RbCuHfS₃ [No. 63], H interstitial
functional: the study of a defect (r2SCAN, against HSE06's band edges)
defect's formation energy in mid-gap, under the growth that favours it: 1.75 eV
formation energy of interstitial H⁺ at the valence-band top: 0.92 eV